Calculated properties

[LC-ωPBE-D3(BJ)/SMD//B3LYP-D4 with no outer waters] reaction [Fe(NH3)(H2O)5]²⁺ + NH3 ⇌ [Fe(NH3)2(H2O)4]²⁺ + H2O in aqueous solution (remark: the same calculation in ωB97M-V/SMD missed its lab check; the method's mean absolute error on like measurements is 8.8 log units): lg K for complex formation at 25 °C = 4.1
[ωB97M-V/C-PCM//B3LYP-D4 with no outer waters] the aqueous equilibrium [Pb(H2O)6]²⁺ + C6H5N3 ⇌ [Pb(C6H5N3)(H2O)4]²⁺ + 2 H2O, ligand, in any protonation state: benzotriazole (remark: the same calculation in ωB97M-V/SMD missed its lab check): lg K for complex formation at 25 °C = -1.9